compound, system, theory, remark, result
In–N bond cleavage in In(OH)₂(H₂O)-NHIn(OH)₂(H₂O) (a cluster model of InN) by H₃PO₄ in aqueous solution, "microsolvated by 3 extra waters, 1 mol/L etchant, metal binds the entering ligand first", r2SCAN-D4/SMD//B3LYP-D4, "this method missed its lab check; the metal has fewer neighbors than in many solids, so may react far more easily than its film; the metal may hold too few waters; ωB97M-V's barriers on metals are below measured ones; forms with a further bridge, which can be much lower, were left out", "Gibbs energy of activation at 25 °C taken as the largest increase from the reactants or any preceding minimum 75.3 kJ mol⁻¹; log₁₀(k_TST/s⁻¹) per bond (25 °C, [etchant] = 1 M) -0.4"
aqueous cleavage of the Ge-H bond of GeH(GeH3)2-H (a cluster model of germanium) by HF with H3O⁺, "explicit solvation by 3 extra waters, 1 molar etchant in preassociated form, direct channel, not via an adduct", LC-ωPBE-D3(BJ)/SMD//B3LYP-D4, this method missed its lab check; ωB97M-V's barriers for Ge and SiGe are far above those from measured etch rates, Gibbs energy of activation at 25 °C taken as the largest increase from the reactants or any preceding minimum 135.3 kJ mol⁻¹; log10 of the Eyring rate constant per bond (s⁻¹) at 25 °C and 1 M preassociated etchant -10.9
the aqueous oxidation of the Si-Si bond of SiH2-SiH2 in the ring SiH2(SiH2)4 (a cluster model of amorphous silicon) by HO2⁻, "3 further explicit waters, etchant at 1 mol/L, an alternative to the lowest path found, multistep oxidation", r2SCAN-D4/SMD//B3LYP-D4, this method missed its lab check, Gibbs energy of activation at 25 °C taken as the largest increase from the reactants or any preceding minimum 26.3 kJ mol⁻¹
Si-Ge bond breaking by OH⁻(aq) in SiGe modeled as a SiH₂(OH)-GeH₃ cluster, "with 3 extra explicit water molecules and 1 M etchant, via an associative route", PBE0-D3(BJ)/SMD//B3LYP-D4, this method missed its lab check; ωB97M-V's barriers for Ge and SiGe are far above those from measured etch rates, "Gibbs energy of activation at 25 °C taken as the largest increase from the reactants or any preceding minimum 63.0 kJ mol⁻¹; log₁₀(k_TST/s⁻¹) per bond (25 °C, [etchant] = 1 M) 1.7"